| crystal | space group | system | theory | remark | result |
|---|---|---|---|---|---|
| zircon (ZrSiO₄) | - | F–vacancy defect pair (F_{O}–Vac_{Zr}), charge -1 | r²SCAN | such values missed their lab check; the frozen core may make Si's shifts 10 to 20% too large | initial-state Si 2p binding-energy shift from the perfect crystal (one atom 2.7 Å from the defect's centre) 0.34 eV; initial-state Si 2p binding-energy shift from the perfect crystal (one atom 2.9 Å from the defect's centre) -0.77 eV |
| Si | - | Se–Te defect pair (Se_{Si}–Te_{Si}), charge 0 | r²SCAN | such values missed their lab check; one k-point can split like atoms by about 0.3 eV; the frozen core may make Si's shifts 10 to 20% too large | initial-state Si 2p binding-energy shift from the perfect crystal (mean over 3 atoms 3.0 Å from the defect's centre) 0.46 eV; initial-state Si 2p binding-energy shift from the perfect crystal (mean over 3 atoms 3.5 Å from the defect's centre) 0.57 eV; initial-state Si 2p binding-energy shift from the perfect crystal (mean over 2 atoms 4.2 Å from the defect's centre) 0.16 eV; initial-state Si 2p binding-energy shift from the perfect crystal (mean over 3 atoms 4.6 Å from the defect's centre) -0.01 eV; initial-state Si 2p binding-energy shift from the perfect crystal (mean over 3 atoms 5.2 Å from the defect's centre) 0.04 eV; initial-state Si 2p binding-energy shift from the perfect crystal (mean over 2 atoms 5.3 Å from the defect's centre) 0.10 eV |
| 4H-SiC | P6₃mc | N–O defect pair (N_{C}–O_{C}), 4H polytype, charge -1, on the C site with 4 Si at 1.89 Å and the C site with 4 Si at 1.88 to 1.90 Å | r²SCAN | such values missed their lab check; the frozen core may make Si's shifts 10 to 20% too large | initial-state Si 2p binding-energy shift from the perfect crystal (one atom 1.6 Å from the defect's centre) -0.65 eV; initial-state Si 2p binding-energy shift from the perfect crystal (one atom 2.2 Å from the defect's centre) 0.07 eV; initial-state Si 2p binding-energy shift from the perfect crystal (one atom 2.3 Å from the defect's centre) 0.06 eV; initial-state Si 2p binding-energy shift from the perfect crystal (one atom 2.5 Å from the defect's centre) -0.84 eV; initial-state Si 2p binding-energy shift from the perfect crystal (one atom 2.6 Å from the defect's centre) -0.09 eV; initial-state Si 2p binding-energy shift from the perfect crystal (one atom 3.1 Å from the defect's centre) -0.32 eV |
| Si2N2O | Cmc21 | C on N's site next to C on N's site, charge +2 | r²SCAN | such values missed their lab check; the frozen core may make Si's shifts 10 to 20% too large | initial-state Si 2p binding-energy shift from the perfect crystal (one atom 1.7 Å from the defect's centre) 1.41 eV; initial-state Si 2p binding-energy shift from the perfect crystal (one atom 2.2 Å from the defect's centre) 0.95 eV; initial-state Si 2p binding-energy shift from the perfect crystal (one atom 2.3 Å from the defect's centre) 0.96 eV; initial-state Si 2p binding-energy shift from the perfect crystal (one atom 2.5 Å from the defect's centre) 1.50 eV; initial-state Si 2p binding-energy shift from the perfect crystal (one atom 4.2 Å from the defect's centre) 2.18 eV; initial-state Si 2p binding-energy shift from the perfect crystal (one atom 5.5 Å from the defect's centre) 1.44 eV |